{"compound": "Zn5HgSe6", "space_group": "P3m1, trigonal", "method": "Stillinger-Weber (force field)", "compression modulus [GPa]": 62}
{"compound": "In3Ga2Al3N8", "space_group": "P3m1", "system": "-2.4% uniaxial strain along [11-20]", "method": "DFT (PBE)", "calculated energy band gap [eV]": 0.38}
{"compound": "CdHgBeTe3", "space_group": "P3m1, trigonal", "system": "uniaxially strained by +1.5% along [1-100]", "method": "DFT (PBE)", "average transverse strain [%]": -0.454}
{"compound": "cubic Laves phase lanthanum dialuminide", "system": "P = 1.5 GPa", "method": "DFT (r2SCAN)", "frequency of the lowest Γ-point optical mode (negative values denote imaginary frequencies) [cm-1]": 109.7}
{"compound": "PdNi6AgIn4", "space_group": "Pmm2, orthorhombic", "method": "PET-OMAD-S (machine-learned potential)", "mean atomic volume [Å^3/atom]": 16.2}
{"compound": "BaAl2SnO6", "space_group": "R32", "method": "DFT (PBE)", "mean atomic volume [Å^3/atom]": 11.5}
{"compound": "SrHf7", "space_group": "Pmm2, orthorhombic", "system": "biaxial ε_∥ = +1.5%, (001) plane", "method": "DFT (PBEsol)", "mean atomic volume [Å^3/atom]": 23.6}
{"compound": "In2Ga3AlP6", "space_group": "Cm", "system": "-3% uniaxial strain along [010]", "method": "DFT (PBEsol)", "elastic strain energy [meV/atom]": 7.465, "applied uniaxial stress (σ > 0 for tension) [GPa]": -3.677}
{"compound": "GaAlNP", "space_group": "P3m1, trigonal", "system": "biaxial ε_∥ = -3%, (0001) plane", "method": "DFT-LDA", "mean atomic volume [Å^3/atom]": 14.0}
{"compound": "Al2B2N3As", "space_group": "Cm", "method": "DFT-LDA", "ΔE_f [eV per atom]": -0.80}
{"compound": "InGaSeTe", "system": "sheet, +2.4% biaxial strain in its plane", "method": "SCAN", "remark": "doubtful", "ionization potential (IP) [eV]": 5.39}
{"compound": "antiperovskite Sc3InN", "method": "DFT-LDA", "VRH Poisson's ratio": 0.197, "v_L (polycrystal) [km/s]": 6.909, "polycrystalline transverse sound velocity [km/s]": 4.243, "elastic-constant Debye temperature T_D [K]": 544.2}
{"compound": "1T-tungsten disulfide", "system": "P = 1 GPa", "method": "SevenNet-l3i5 (machine-learned potential)", "remark": "doubtful: it includes the strain energy of another functional's geometry", "ΔH relative to the trigonal prismatic 2H polytype [meV/atom]": 236.4}
{"compound": "Ca2RuTaO6", "space_group": "P4/mmm, tetragonal", "system": "P = 12 GPa", "method": "DFT (PBEsol)", "mean atomic volume [Å^3/atom]": 11.6}
{"compound": "silica (SiO2)", "space_group": "P6_222, hexagonal", "system": "uniaxially strained by +0.75% along [1-100]", "method": "BKS (force field)", "elastic strain energy [meV/atom]": 0.326, "applied uniaxial stress (σ > 0 for tension) [GPa]": 1.019}
{"compound": "Ti3Rh5", "space_group": "Pbam, orthorhombic", "method": "DFT (r2SCAN)", "longest Rh bond length in the first coordination shell [angstrom]": 2.996}